Computed values

formula & space group & system & lab value & theory & remark & result \\
\hline
C₂GaZr₄ & Cmcm & - & - & r²SCAN & - & elastic shear modulus 103 GPa; modulus of elasticity 255 GPa \\
(10-11) InLa₂Te surface & R-3m & - & - & r²SCAN & - & work function Φ 2.64 eV \\
Nd2CoN3 & Immm & - & - & r²SCAN & - & elastic shear modulus 103 GPa; modulus of elasticity 257 GPa \\
Y2CuSn6 & Cmmm & (130) surface & - & r²SCAN & - & E_surf 0.80 J/m² \\
Mn₂NiO₂₄P₆Ti₃ & R3 & - & - & r2SCAN+U & - & crystal density 3.30 g/cm^3; decomposition energy ΔEd (compound minus competing phases) 12 meV atom⁻¹ \\
Au₃CaSi & P4/nmm & - & - & r²SCAN & - & formation energy from the elements -0.55 eV per atom \\
scheelite GeO₄Zr & - & - & - & r²SCAN & - & electronic dielectric permittivity εel (r2SCAN meta-GGA) 4.53 \\
CaO₂ & Pa-3 & - & - & r²SCAN & - & calculated VBM–CBM gap 4.09 eV \\
Ba₂O₈Ti₃ & P4bm & - & - & r²SCAN & - & high-frequency relative permittivity 3.56; lowest Γ-point optical vibrational wavenumber -42 cm-1; maximum phonon frequency ω_max at Γ (with NAC) 940 cm-1 \\
La2NiTiO6 & P21/c & - & - & r2SCAN+U & without scattering by spins & lattice thermal conductivity along the a axis at 300 K from the Boltzmann transport equation with r2SCAN+U 4.50 W/m·K; lattice thermal conductivity along the b axis at 300 K (BTE, r2SCAN+U) 3.75 W/m·K; phonon thermal conductivity in the c direction at 300 K from the BTE with r2SCAN+U force constants 4.43 W/m·K; phonon thermal conductivity κph in the direction where it is highest, from the Boltzmann equation with r2SCAN+U at 300 K 4.50 W/m·K; average lattice thermal conductivity of the isotopically pure crystal at 300 K (BTE, r2SCAN+U) 4.22 W/m·K \\
Cu₂GaInTe₄ & I-4 & - & - & AMSET without the carriers' screening of phonons (r2SCAN's bands fitted to HSE06's, with spin-orbit coupling) & - & AMSET hole drift mobility at T = 600 K 97 cm2/V·s; maximum p-type power factor at 600 K from AMSET 27.2 μW/(cm K²); AMSET thermopower at 600 K for 10¹⁹ cm⁻³ hole doping 348 μV/K; peak p-type ZT at 600 K with an assumed lattice thermal conductivity 0.93; hole mobility μh at 600 K along the second-highest-mobility axis (AMSET) 93 cm2/V·s; 1/τ_POP (holes, pure crystal, 600 K) 35.5 per ps \\
GeTe & Pnma & - & - & HSE & - & calculated minimum direct energy gap 0.84 eV \\
SSe₂Zn₃ & Cc & - & - & r2SCAN with the gap of HSE06, with independent particles & - & n_max at 532 nm 2.60 \\
Al₂Cu₂STe₃ & C2 & - & - & r²SCAN & without LO-TO splitting & highest optical phonon frequency at Γ 389 cm-1 \\
Mg₄O₅Zn & C2/m & - & - & r2SCAN+rVV10 & - & net magnetization 0.00 μ_B/atom \\
Ba₃Nb₄O₁₂ & Im-3m & - & - & HSE & without scattering by electrons; metallic, and in good metals electrons carry most of the heat; the lattice part leaves out scattering by electrons, so may be too high & κe at 300 K (Wiedemann–Franz, r2SCAN) 39.00 W/m·K; aa component of the lattice thermal conductivity tensor at 300 K (phonon Boltzmann equation, DFT-HSE06) 8.93 W/m·K; bb component of the lattice thermal conductivity tensor at 300 K (BTE with HSE06 force constants) 8.93 W/m·K; BTE-predicted c-direction phonon thermal conductivity κph at 300 K in HSE06 8.93 W/m·K; direction-averaged LTC in the isotopically pure limit at 300 K (phonon BTE at the HSE06 level) 8.96 W/m·K; maximum directional lattice thermal conductivity κ_lat at T = 300 K with the HSE06 hybrid functional 8.93 W/m·K \\
Bi4Se3S3 & Pmc21 & - & - & AMSET (on r2SCAN's bands) & - & electron mobility in the photodiode 21.6 cm2/V·s; hole mobility in the photodiode 12.6 cm2/V·s \\
Mg4TeSe2S & P-4m2 & - & - & AMSET without the carriers' screening of phonons (r2SCAN's bands fitted to HSE06's, with spin-orbit coupling) & - & AMSET thermopower at 600 K for 10¹⁹ cm⁻³ hole doping 511 μV/K; 1/τ_POP (holes, pure crystal, 600 K) 322.0 per ps; relative contribution of polar optical phonons to hole scattering in the pure crystal at 600 K 75 % \\
stannite Cu₂SiTe₄Zn & I-42m & - & - & Boltzmann equation in r2SCAN & - & off-diagonal fraction κOD/κL at 300 K (BTE, r2SCAN) 1.38 %; lattice thermal conductivity anisotropy ratio κ_max/κ_min at 300 K (BTE, r2SCAN) 1.26; r2SCAN BTE phonon thermal conductivity κph in the direction of poorest heat conduction at 300 K 7.30 W/m·K; ⟨Γ/ω⟩ (phonon BTE, r2SCAN, 300 K) 1.02 %; orientationally averaged κ_lat at 300 K from r2SCAN 8.6 W/m·K \\
KAgZrTe3 & Cmcm & - & - & HSE & without spin-orbit coupling & calculated VBM–CBM gap 0.21 eV \\
BaYAgSe3 & Cmcm & - & - & HSE & - & calculated minimum direct energy gap 2.38 eV \\
AgCd2AlS4 & I-42m & - & - & r²SCAN & - & B0 64 GPa \\
BaMg₂Si₂ & I4/mmm & - & - & GGA-PBEsol & - & smallest principal value of the phonon-limited resistivity tensor at 300 K 43.91 μΩ·cm; ratio of the largest to the smallest principal resistivity 1.01; phonon-limited electrical resistivity at 77 K from the Ziman formula 6.07 μΩ·cm; phonon-limited temperature coefficient of resistivity α (300 K) 0.373 % per K; electron momentum relaxation time at 300 K (Drude model) 17.5 fs; PBEsol plasma energy 2.52 eV \\
GeHf₃O₈ & I-42m & - & - & r²SCAN & - & high-frequency relative permittivity 4.52; lowest Γ-point optical vibrational wavenumber 89 cm-1; maximum phonon frequency ω_max at Γ (with NAC) 795 cm-1; average frequency ω_avg of the polar lattice vibrations 168 cm-1 \\
CoGeMn & Pnma & - & - & r²SCAN & - & hyperbolic window width ΔE 0.00 eV; C* value in CIELAB colour space 6; lightness index L* 79; CIELAB a* -2; b* 6; lowest plasma energy Ep over electric-field directions 2.75 eV \\
HgPb4 & R-3m & - & - & r²SCAN & - & V/N 30.2 Å³ per atom \\
Sc4ZnS2 & I4/mmm & - & - & r²SCAN & - & formation energy from the elements -1.29 eV per atom \\
Ca2BN & Pnma & temperature: 300, grain: 20 & - & r2SCAN+rVV10 & without scattering by electrons; metallic, and in good metals electrons carry most of the heat; the lattice part leaves out scattering by electrons, so may be too high & highest principal lattice thermal conductivity (LTC) at 300 K from an r2SCAN phonon BTE calculation 5.55 W/m·K; κL (avg., isotopically pure, 300 K, r2SCAN-BTE) 3.28 W/m·K; lattice contribution to the thermal conductivity along a at 300 K (Boltzmann transport, r2SCAN functional) 2.61 W/m·K; lattice thermal conductivity along the b axis at 300 K (BTE, r2SCAN) 5.55 W/m·K; c-axis κ_lat at 300 K from first-principles Boltzmann transport (r²SCAN) 1.54 W/m·K \\
NbB3 & C2/c & - & - & r²SCAN & - & calculated VBM–CBM gap 0.00 eV \\
chalcopyrite BCuSe₂ & - & - & - & strained cells' levels (r2SCAN, without spin-orbit coupling) & - & electron DP constant 2.9 eV \\
BaO₄Y₂ & Pnma & - & thermal conductivity = 3.1 W/(m K) (orthorhombic, 298 K) & r²SCAN & - & lattice contribution to the thermal conductivity along a at 300 K (Boltzmann transport, r2SCAN functional) 3.99 W/m·K; lattice thermal conductivity along the b axis at 300 K (BTE, r2SCAN) 8.65 W/m·K; c-axis κ_lat at 300 K from first-principles Boltzmann transport (r²SCAN) 3.39 W/m·K; Λ50 at 300 K (phonon BTE, r2SCAN) 31.1 nm; κL (avg., isotopically pure, 300 K, r2SCAN-BTE) 5.36 W/m·K; 4ph scattering rate Γ_4ph normalised by the total rate for heat-carrying modes at 300 K (BTE with r2SCAN force constants) 4.7 % \\
Ca5V3O13 & P63/m & - & - & r²SCAN & - & V/N 13.8 Å³ per atom \\